First-principles data

Calculations on a (11-20) slab of BaMnPtO6 in P312 (5.1 Å thick film) with HISS (remark: doubtful: the cells may be in different spin or electronic states, so their differences needn't come from the stated change) yield an electron affinity χ of 5.01 eV.